With hybrid DFT (HSE06), we obtain for rhombohedral Sr3CoInO6 (R-3c) a computed minimum direct energy gap of 4.50 eV and a computed band gap with SOC of 4.34 eV.

Calculations on orthorhombic SiH2Cl2 (Fdd2) with r2SCAN+SOC yield a spin splitting of the valence band of 0.00 meV and a SOC-induced conduction-band spin splitting of 0.00 meV.

Calculations on cubic Rh2CuIn (Fm-3m) with DFT (r2SCAN) yield a compression modulus of 187 GPa.

Calculations on tin-119 Mössbauer spectra of tetragonal ScZrSn (P4/nmm) with DFT (r2SCAN) yield a tin isomer shift referenced to SnO2 or CaSnO3 of 1.71 mm/s, a QS(Sn) of 0.31 mm/s, a tin electric field gradient (V_zz) of -3.72 ×10²¹ V/m² and an electric field gradient asymmetry η at the tin nucleus of 0.00.